1. tungsten diselenide, two-dimensional (2D) nanosheet, +1% biaxial strain in its plane: DFT (PBE) VBM depth below vacuum 5.10 eV
2. Ge2SeTe, sheet, +1% uniaxial strain in its plane, at right angles to a shortest lattice vector: PBE0@PBE VBM depth below vacuum 4.71 eV
3. GeSb$_2$Se$_2$Te$_2$, two-dimensional (2D) nanosheet, -1.5% uniaxial strain along a shortest lattice vector: rVV10 (remark: doubtful) VBM depth below vacuum 5.92 eV
4. BiSnSbS$_4$, two-dimensional (2D) nanosheet: revPBE (remark: doubtful) VBM depth below vacuum 5.80 eV
5. GeBiSbSe$_4$, two-dimensional (2D) nanosheet, -1.2% biaxial strain in its plane: DFT (LDA) (remark: doubtful) VBM depth below vacuum 5.65 eV
6. GeSc$_2$Se$_4$, two-dimensional (2D) nanosheet, +1.5% biaxial strain in its plane: r2SCAN+rVV10 (remark: doubtful) VBM depth below vacuum 5.14 eV
7. CIPSe, two-dimensional (2D) nanosheet, -1% uniaxial strain along a shortest lattice vector: DFT (r2SCAN) VBM depth below vacuum 5.11 eV
8. PtZrS$_2$Se$_2$, two-dimensional (2D) nanosheet, +3% uniaxial strain in its plane, at right angles to a shortest lattice vector: TPSS (remark: doubtful) VBM depth below vacuum 5.47 eV